When a Br atom (bonded to Si of the surface) of reacted HBr (split into Br (on Si) and H (on Si)) on bare Pnma-NiSi(010) (shortest cell edge along b) (θ = 0.89 nm⁻²) is calculated with PBEsol ΔSCF on r2SCAN+rVV10 geometries (remark: not checked against measurements; the thin slab distorts; the surface is metastable, as it has a lower form; other products may be lower), the Br 3d5/2 binding energy shift relative to Br bonded to H in gas-phase HBr (work function of the adsorbate-free surface added) is -3.79 eV. When La2AuP2O (C2/m, #12) (r2SCAN-relaxed structure, b < c < a) is calculated with DFT (r2SCAN) (remark: its Fermi surface is small, so slight doping could change this greatly; it has a gap, or nearly one, in some functional, so may be no metal), the ρλ (constant λ, from direction-averaged σ) is 609 ×10⁻¹⁶ Ω m². When an MFM capacitor at V = 0 (film: Pca21 Hf0.5Zr0.5O2 (111), both electrodes: Ru (0001)) (thickness: 6 cation planes, alloy: ordered, electrodes: hcp Ru strained to the film, model: abrupt single-domain, P reference: cubic fluorite, top interface: +1/2 O per outermost cation, P direction: top to bottom) is calculated with RPBE on r2SCAN+rVV10 geometries (remark: not checked against measurements; includes any change in the interface's reconstruction), the energy relative to the stoichiometric interface (O2 reference at 0 K, uncorrected) is -1.90 eV per O added. We ran HISS on an O vacancy near the interface of SiO2 on Si0.75Ge0.25(001) strained to Si (0.1 Å into the amorphous SiO2 from interface 1, total charge 0, reaction: Si-Si + H2 → Si-H + H-Si) (remark: one path at one site in one model; not checked against measurements) and found that its IS energy referenced to the separated reactants, neutral site and gas-phase H2 is 0.27 eV, its energy of the transition state with respect to the neutral site plus free H2 is 2.57 eV and its energy change from the isolated neutral site and gaseous H2 to the final state is -0.49 eV. We ran DFT (r2SCAN) on LuNi4As2 (P42/mnm) and found that its length of lattice vector a is 7.137 Å and its unit cell dimension c is 3.719 Å. We ran PBEsol ΔSCF on r2SCAN+rVV10 geometries on a surface Zn atom (bonded to 4 O; 1.3 Å below the adsorbate-free surface's top heavy atom; one of 3 alike) beside the adsorbed product of the step OH* + EtSH → SEt* + H2O on hydroxylated wurtzite ZnO(0001) (5.6 bridging OH/nm²) (θ = 0.92 nm⁻²) (remark: its lab check passed, but had no case like this; the slab has an unscreened polarization field; the slab's own field lowers the top's lines by roughly 0.2 eV against the substrate's; the product may have lower forms) and found that its binding energy offset of the zinc 2p3/2 photoemission peak from the substrate's own peak is 0.51 eV. We ran transition-state theory on rev-vdW-DF2//r2SCAN+rVV10 on the reaction Sb(CH3)3(g) → Sb(CH3)2* + CH3* (dissociative adsorption) at two neighbouring rebonded atoms at a step's foot (bare Si and bare Si) on stepped silicon (001)-(2×1) surface, rebonded SB edge structure, all other surface sites capped by H (surface supercell of 4.73 nm²) (remark: r2SCAN+rVV10 missed its lab check on barriers) and found that its log10 of the rate coefficient in s⁻¹ for crossing the barrier out of the adsorbed state at 800 °C is 6.9 and its log10 of the rate coefficient in s⁻¹ for crossing the barrier out of the adsorbed state at 1000 °C is 7.8. When La_i in amorphous ZrO2 (q = +3, midgap Fermi level, mean over the most stable site in each supercell) is calculated with PBEsol on r2SCAN geometries (remark: not checked against measurements; a learned potential made the glass; this method may prefer other sites), the solution energy referenced to bulk La is -5.88 eV and the solution energy referenced to the isolated La atom is -10.63 eV. We ran r2SCAN on r2SCAN+rVV10 geometries on an N atom (bonded to 2 C and Si, and to W of the surface) of intact adsorbed SiMe3(NMe2) on bare W(110) (coverage 0.88 per nm²) and found that its ground-state partial charge on N from Bader analysis is -1.46 e, its Q_Bader of N (final state, incl. core-hole charge) is -1.31 e and its gain in QTAIM electron population of the adsorbate due to the core hole (exaggerates the charge transfer) is 0.42. When polar orthorhombic (Pca21) Hf0.5Zr0.5O2 with La on 6.25% of the cation sites and compensating vacancies on 1.56% of the O sites (Hf15Zr15La2O63 SQS supercell, one configuration, matched to the polar phase's (111) plane at 0% biaxial strain, own lowest-energy orientation) is calculated with r2SCAN+rVV10 (remark: not checked against measurements), the minimum pseudocubic lattice parameter is 5.068 Å, the b_pc (a_pc ≤ b_pc ≤ c_pc) is 5.114 Å and the max(a_pc, b_pc, c_pc) is 5.277 Å. When the reaction Si (adatom) + Al (top layer) → Si (top layer) + Al (adatom) (an adatom's exchange into the top layer) on bare AlN(11-20) surface (surface supercell of 1.07 nm²) is calculated with r2SCAN+rVV10 (remark: its electronic state is in doubt), the ZPE contribution to the activation energy is -0.04 eV. When the band of the O-H stretch of OH bonded to two Al (the higher in wavenumber of 2 such; 3 modes per cell) at the reacting site before the step O-H* + SiMe3(NMe2) → O-SiMe3* + HNMe2 on α-Al2O3(0001) (hydroxylated, bridging OH: 15.3 nm⁻²) (simulation cell of 1.4 nm²) is calculated with r2SCAN+rVV10, the average length of the stretching bonds is 0.957 Å and the k_∥ (Cartesian, interatomic, along the bond) is 51.1 eV/Å². We ran PBE0-D3(BJ)//ωB97X-D3(BJ) on the gas-phase dissociation Rh(EtCp)(CO) → Rh(EtCp) + CO (remark: not checked against measurements; a ground state's spin is unsure) and found that its bond dissociation energy D_0 is 2.12 eV. We ran ωB97M-V//ωB97X-D3(BJ) on loss of neutral SiH3 from Mg(SiH3)2⁻ to form Mg(SiH3)⁻ in the gas phase (remark: not checked against measurements) and found that its dissociation energy D_0 is 1.98 eV. We ran DFT (r2SCAN) on an unsupported nanowire of diameter 0.75 nm with its axis along [111], made of Nb (Im-3m, #229) (7-atom repeat unit) (remark: magnetic here, unlike the bulk, perhaps spuriously) and found that its Fermi-level DOS per atom is 0.865 states/(eV atom). When the etch step (*O)3TiF + HF(g) + H2O(g) → (*O)2TiF2···*OH + H2O(g) (HF adding across the Ti-O back bond, with H2O as the proton's relay; Ti in place of the reacting Si atom) on OH-terminated SiO2(101) (α-cristobalite, single silanols, 4.9 OH nm⁻²) (in-plane cell area of 1.63 nm²) is calculated with HSE06-D3(BJ)//r2SCAN+rVV10 (remark: not checked against measurements; a better way to the gas may need less), the E_des of the gaseous product is 0.77 eV. We ran ωB97M-V without VV10//ωB97X-D3(BJ) on gaseous SO2H2 (name: dihydridodioxosulfur) (remark: not checked against measurements) and found that its mean static electronic polarisability is 4.32 Å3. We ran DFT (r2SCAN) on an O atom (bonded to 3 In and 1 Zn; 3.56 Å from the defect) at interstitial H (charge -1; as H on metal; nearest metals In at 1.8 Å, Zn at 1.8 Å, In at 2.8 Å, Zn at 2.8 Å and Zn at 3.0 Å) in amorphous In-Ga-Zn oxide (In:Ga:Zn = 3:1:2) (remark: not checked against measurements; a learned potential made the glass; usually not the lowest form at this charge; includes a lasting rearrangement of the glass; without the cell's charged background, about 0.2 eV higher per unit of positive charge; with the core hole its sign may differ) and found that its ΔE_B(O 1s, initial state) with respect to the pristine-film O average is 0.05 eV and its initial-state O 1s core-level binding energy shift relative to the same atom in the defect-free structure is 0.00 eV. When interstitial H in a-InGaZnO4 cooled at a rate of 270 K ps⁻¹ (-1 charge state, OH with O bonded to Ga (1.91 Å) and In×2 (2.31/2.44 Å), d(H···O) = 1.57 Å to the next O) is calculated with DFT (r2SCAN) (remark: a learned potential made the glass; this method's wavenumbers just missed their lab check), the harmonic vibrational frequency of the O-H stretch is 2752 cm^-1, the O-H bond length is 1.016 Å and the H Bader charge is 0.62 e. We ran HSE06 on r2SCAN+rVV10 geometries on a free-standing (100) film of 6 cation layers cut from non-polar orthorhombic (Pbcn) HfO2 (indexed on a 4.9 × 5.7 × 5.2 Å cell, with 1 HF taken up on each face per 30 Å² cell) (remark: this method missed its lab check; sensitive to the arrangement of H; the k-mesh can miss a band edge) and found that its ionisation energy from the bulk band edge (mean of both faces) is 9.15 eV. We ran DFT (r2SCAN) on CoSi2 (Fm-3m, #225) (remark: not checked against measurements) and found that its bulk ballistic conductance per unit area along [110] at 300 K is 0.799 ×10¹⁵ S/m². When the reaction O-H* + Hf(NMe2)4 → O-Hf(NMe2)3* + HNMe2 (Hf(NMe2)4 = tetrakis(dimethylamido)hafnium) at a full inhibitor layer of trimethoxy(propyl)silane (bound by Si(nPr)(OMe)3 + H* → SiC5H13O2* + CH4O; 2.3 per nm²), less one molecule per cell, on hydroxylated (-111) surface of monoclinic ZrO2, with 4.5 bridging OH groups per nm² (supercell area of 1.33 nm²) is calculated with r2SCAN+rVV10, the d_TS(H–N), reacting atoms is 1.42 Å, the d_TS(Hf–O), reacting atoms is 2.28 Å, the d_TS(O–H), reacting atoms is 1.12 Å and the d_TS(Hf–N), reacting atoms is 2.29 Å. When an O atom (of a hydroxyl; neighbours Ga at 1.88 Å (which has 4 O), Zn at 2.04 Å (4 O); H at 0.981 Å; 0.98 Å from the defect) at interstitial H (charge +1; as a hydroxyl; nearest metals Ga at 2.3 Å, Zn at 2.4 Å, Ga at 2.7 Å, Zn at 2.9 Å and Ga at 3.6 Å) in amorphous In-Ga-Zn oxide (In:Ga:Zn = 1:1:2) is calculated with LAK ΔSCF on r2SCAN geometries (remark: a learned potential made the glass; without the cell's charged background, about 0.2 eV higher per unit of positive charge), the core-electron binding energy shift ΔCEBE of O 1s from the O mean in the defect-free film is 1.56 eV. We ran PBEsol on r2SCAN geometries on the intrinsic I_2 fault on the (0001) plane in GaN (P63mc, #186) (2×10²⁰ h⁺/cm³ in the valence band) (remark: not checked against measurements) and found that its planar fault energy is 42.7 mJ/m². We ran DFT (r2SCAN) on F interstitial in amorphous In-Ga-Zn-O (In:Ga:Zn = 1:1:4) (at a site where it rests at charge -1 as a fluoride ion, with F bonded to Zn at 2.24 Å, In at 2.28 Å, In at 2.32 Å, In at 2.59 Å, Fermi level at the conduction band minimum, against ½F2) (remark: a learned potential made the glass; not checked against measurements; one site in one model) and found that its formation energy in charge state -1 is -3.03 eV. We ran DFT (r2SCAN) on N solute at the (20-21)[1-210] STGB in hcp Ru (interstitially segregated, 4.18 solute atoms per square nanometre) and found that its closest N-Ru approach is 2.07 Å, its q_Bader(N solute) is -1.07 e and its dilation normal to the GB plane relative to the clean GB is 0.19 Å. When gaseous Mo(NH3)⁻ (sextet, anion of: amminemolybdenum) is calculated with ωB97M-V//ωB97X-D3(BJ) (remark: the ion is at best metastable), the electronic energy of the octet relative to the sextet is 0.41 eV. We ran HISS on oxygen vacancy with 2 incorporated hydrogen atoms near the interface of amorphous HfO2 on amorphous InGaZnO4 (within non-crystalline InGaZnO4, 2.4 Å from interface no. 1) (remark: one site in one model; includes a wider rearrangement of the stack; not checked against measurements) and found that its binding energy against dissociation into 2 free H atoms (positive = bound), with charge +1 conserved is 5.41 eV and its binding energy against dissociation into 2 free H atoms (positive = bound), with charge 0 conserved is 4.57 eV. We ran r2SCAN+rVV10 on polar orthorhombic (Pca21) ZrO2 with Cd on 9.38% of the cation sites and compensating vacancies on 4.69% of the O sites (unstressed, disorder represented by a single Zr29Cd3O61 quasirandom cell) (remark: the polar phase is strongly distorted) and found that its average QTAIM atomic charge of Cd is 1.34 e, its average QTAIM atomic charge of Zr is 2.68 e and its average QTAIM atomic charge of O is -1.34 e. We ran RPBE//rev-vdW-DF2 on the reaction CH3C(O)CC(CH)O* + O* → CH2C(O)CC(CH)O* + OH* on Ir(211) (remark: not checked against measurements) and found that its reaction energy with each species adsorbed separately is -0.13 eV. When a Ge-for-Si substitution (GeSi) in beta-Si3N4 (charge state 0) is calculated with DFT (r2SCAN) (remark: such values missed their lab check), the initial-state N 1s ΔBE referenced to the defect-free host (1 atom, distance to defect center 1.8 Å, algebraic minimum over 2 nonequivalent sites at that distance) is 0.08 eV, the mean N 1s BE shift vs. defect-free bulk in the initial-state approximation (3 atoms 1.8 Å from the defect centre, higher-valued of 2 groups at this distance) is 0.14 eV, the initial-state N 1s BE shift vs. pristine bulk (one atom, 3.1 Å from defect center) is 0.10 eV, the initial-state N 1s BE shift vs. pristine bulk (one atom, 3.3 Å from defect center) is 0.06 eV and the initial-state N 1s core-level binding-energy shift relative to the perfect crystal, averaged over 2 atoms 3.4 Å from the defect center is 0.06 eV. We ran LAK + Boltzmann transport with a constant relaxation time on orthorhombic WTe2 (r²SCAN geometry, a < b < c setting) (remark: the same calculation in r2SCAN missed its lab check on Hall coefficients for a constant mean free path; without dispersion, so weakly bound layers or chains may lie too far apart; its Fermi surface is small, so slight doping could change this greatly; so anisotropic that a polycrystal's value can lie far from the mean) and found that its initial slope dρ_H/dB of the ordinary Hall resistivity for B ∥ a at 295 K (negative if electron-like) is -181 ×10⁻¹⁰ m³/C, its ordinary low-field Hall coefficient R_H for B ∥ b at 295 K (negative for electrons) is -202 ×10⁻¹⁰ m³/C, its ordinary part of the weak-field Hall coefficient at 295 K for H//c (R_H < 0 if electron-like) is -142 ×10⁻¹⁰ m³/C and its ordinary Hall coefficient R_0 in the weak-field limit at 295 K, averaged over directions (negative for electron-like carriers) is -175 ×10⁻¹⁰ m³/C.